self-trapped holes (a peroxide at charge +2) in amorphous In-Ga-Zn oxide (In:Ga:Zn = 3:2:1), on atoms within a few Å of an O site at the top of the valence band, originally bonded to Zn at 1.89 Å, Zn at 1.95 Å, In at 2.00 Å, Fermi level at the conduction band minimum, against the perfect film / HISS (remark: a learned potential made the glass; not checked against measurements, and a related check on crystals missed; a single hole may be bound too weakly; one site in one model; a lower form of another sort isn't counted) / charged-state formation energy (q = +1) 2.71 eV